Calculated properties

[DD-r²SCANH] Ba3Bi2 (R-3c): computed energy band gap = 1.45 eV
[HSE06 hybrid DFT] Y₂O₃ (yttrium sesquioxide) (Ia3̄), lattice parameters set to La₂O₃ values: computed lowest direct bandgap = 4.887 eV [experiment: unstrained Y2O3 (cubic, Ia-3): band gap 6.0 eV]
[rVV10] ordered Ti₀.₂₅Zr₀.₇₅S₀.₂₅Se₁.₇₅ (P3m1), under biaxial strain of +3.6% in the (0001) plane (remark: doubtful: the gap is so narrow that the bands may be crossed or inverted): computed energy band gap = 0.03 eV
[DFT-LDA] LiNbO3-type magnesium titanium trioxide (R3c), +2.25% uniaxial deformation along [11̄00]: computed lowest direct bandgap = 3.538 eV [experiment: unstrained MgTiO3 (geikielite, R-3): band gap 3.7 eV]
[DFT (PBEsol)] Sb2CrO2S3 (I4/mmm), spins alternating (110) planes: DOS near EF (about ±0.4 eV) = 0.481 states/eV per atom, largest on-site spin moment = 2.567 μB, ΔE vs. ferromagnetic start = -17.86 meV per Cr atom
[TM] FeRb₂Br₅ (I4mm) (remark: not the ground state): largest on-site spin moment = 3.773 μB
[MACE-MPA-0 (machine-learned potential)] GaSb (gallium(III) antimonide) (P2/m): mean atomic volume = 24.1 Å3/atom
[SevenNet-l3i5+D3(BJ) (machine-learned potential)] Cd4SnSiO8 (P3m1): bulk modulus B0 = 93 GPa
[PET-OMat-S (machine-learned potential)] In₃Ag₂Y₂ (C2/m): mean atomic volume = 24.0 Å3/atom
[DFT-LDA] MgIn₂Se₄ (magnesium indium selenide) (P4̄2m): mean atomic volume = 26.9 Å3/atom
[HSE06 hybrid DFT] Li2ThBi2 (P-3m1), at 2 GPa: unit-cell edge length a = 4.567 Å, c-axis lattice parameter = 7.454 Å, density = 8.189 g cm⁻³, mean NN distance = 2.883 Å, shortest Li–neighbor distance in the first coordination shell = 2.800 Å, maximum distance from Li to its first-shell neighbors = 3.248 Å
[HSE06 hybrid DFT] RhCaS₃ (Cmcm): computed energy band gap = 0.00 eV